formula; method; free energy of segregation to grain boundaries [eV]; segregation energy at the deepest site [eV]; volume added per dissolved atom [Å³]
Ni solute in Pt at 400 K; r2SCAN; -0.047; -0.149; -3.581
Sb solute in Ta at 750 K; r2SCAN; -0.707; -0.559; 2.535